Crystal & Case & Theory & Remark & Result \\
\hline
slab model of the tetragonal ZrO$_{2}$ (110) surface (P42/nmc, free-standing, 4 cation layers) & indexing cell: 3.6 × 3.6 × 5.2 Å, surface substitution: O → 2 F, count on each face: 2 per 26 Å² cell & r2SCAN+rVV10 & not checked against measurements; the film left that phase as it relaxed, and what it became depends on the search & mean surface M–(μ_2-F) bond distance 2.11 Å; mean net Bader charge of surface F coordinated to 2 metal atoms -0.75 e; mean surface M–(μ_3-O) bond distance 2.07 Å; mean net Bader charge of surface O coordinated to 3 metal atoms -1.29 e \\
freestanding (010)-oriented monoclinic Hf$_{0.5}$Zr$_{0.5}$O$_{2}$ (P21/c) thin film with a thickness of 6 cation layers & alternating Hf and Zr planes, 1 HF adsorbed per 27 Å² cell on each surface & r2SCAN+rVV10 & not checked against measurements & mean surface M–(μ_2-F) bond distance 2.11 Å; mean net Bader charge of surface F coordinated to 2 metal atoms -0.75 e; mean surface M–(μ_2-O) bond distance 2.01 Å; mean net Bader charge of surface O coordinated to 2 metal atoms -1.23 e; mean surface M–(μ_3-O) bond distance 2.14 Å; mean net Bader charge of surface O coordinated to 3 metal atoms -1.31 e \\
a free-standing (001) film of 6 cation layers cut from polar orthorhombic (Pca21) HfO2 & polar axis c, with 1 × (F⁻ added on the positive face and H⁺ added on the negative face) per 26 Å² cell & r2SCAN+rVV10 & not checked against measurements & average M–F_2c bond length on the positive polar face 2.24 Å; mean QTAIM charge of F with 2 nearest-neighbour cations at the polarisation's positive face -0.78 e; average M–O_2c bond length on the positive polar face 2.01 Å; mean QTAIM charge of O with 2 nearest-neighbour cations at the polarisation's positive face -1.29 e; average M–O_3c bond length on the positive polar face 2.16 Å; mean QTAIM charge of O with 3 nearest-neighbour cations at the polarisation's positive face -1.25 e \\